compound, case, functional, remark, result
(101)-oriented α-cristobalite SiO2 with a single-silanol surface concentration of 4.9 × 10¹⁴ cm⁻², "C atom (in a molecule with no bond to the surface; bonded to 3 H and N; one of 4 alike) of intact adsorbed Hf(NEtMe)4, surface concentration Γ = 0.61 nm⁻²", HSE06 ΔSCF on r2SCAN+rVV10 geometries, "not checked against measurements; at best metastable, as a reacted form is lower", C 1s binding energy shift vs. C bound to 3 H and N in gaseous TEMAH 0.05 eV
bare (0001)-oriented ruthenium surface, "C atom (bonded to H, 2 C and Co; one of 5 alike) of intact adsorbed CoCp(CO)2, surface concentration Γ = 0.99 nm⁻²", PBEsol ΔSCF on r2SCAN+rVV10 geometries, "not checked against measurements; at best metastable, as a reacted form is lower", "core-level C 1s binding-energy shift (relative to C bonded to H, 2 C and Co in gaseous CoCp(CO)2, after adding the adsorbate-free surface's work function) -1.47 eV"
"hydroxylated α-Al2O3(0001), with 15.3 bridging OH per nm²", "C atom (bonded to 3 H and B; one of 3 alike) of intact adsorbed BMe3, coverage 0.73 per nm²", PBEsol ΔSCF on r2SCAN+rVV10 geometries, not checked against measurements, core-level C 1s binding-energy shift (relative to C bonded to 3 H and B in gaseous BMe3) -1.98 eV
"Mo(110), with half a layer of O in threefold hollows (2×1)", "C atom (in C3H9Si; bonded to 3 H and Si; one of 3 alike) of reacted SiMe3(OEt) (split into C3H9Si (on O) and C2H5O (on Mo)), coverage 0.89 per nm²", r2SCAN ΔSCF on r2SCAN+rVV10 geometries, not checked against measurements; other products may be lower, "core-level C 1s binding-energy shift (relative to C bonded to 3 H and Si in gaseous SiMe3(OEt), after adding the adsorbate-free surface's work function) -0.55 eV; initial-state part of the C 1s shift (relative to C bonded to 3 H and Si in gaseous SiMe3(OEt), after adding the adsorbate-free surface's work function) 1.25 eV; final-state (screening) part of the C 1s shift (relative to C bonded to 3 H and Si in gaseous SiMe3(OEt), after adding the adsorbate-free surface's work function) -1.80 eV"